Calculations on Hf2ZrCN2 (space group I4/mmm) (-2.4% biaxial strain in the (001) plane, other dimensions held) with revPBE yield a density of electronic states g(E) within roughly 0.2 eV on either side of the Fermi level of 0.230 states/eV per atom.
With LDA, we obtain for alpha-MoB2 (space group P6/mmm) a density of electronic states g(E) within roughly 0.2 eV on either side of the Fermi level of 0.473 states/eV per atom and a ⟨v_F⟩ of 6.703 10⁵ m/s.
Calculations on HfV2TiSi4 (space group Pmm2) (at 10 GPa) with GGA-PBEsol yield a density of electronic states g(E) within roughly 0.2 eV on either side of the Fermi level of 0.616 states/eV per atom.
With MS2, we obtain for B2 cobalt aluminide (pressure: 9 GPa) an atomic volume of 10.8 Å³ per atom.
With GGA-PBEsol, we obtain for CuAu-ordered InGaSb2 (space group P-4m2) (+1.6% uniaxial strain along [100], other dimensions held) a computed E_gap of 0.00 eV. Experiment gives unstrained Ga0.5In0.5Sb (alloy, F-43m) a band gap of 0.43 eV.
Calculations on Ga₂SnO₄ (space group Ama2) (applied [001]–[100] shear of +2.25%) with HSE06@PBE yield a computed E_gap of 4.06 eV.
With TASK, we obtain for LaYO3 (space group P3m1) (at 5 GPa) a computed E_gap of 5.52 eV.
With revPBE, we obtain for Ti₈C₅ (space group R3̄m) an atomic volume of 12.6 Å³ per atom.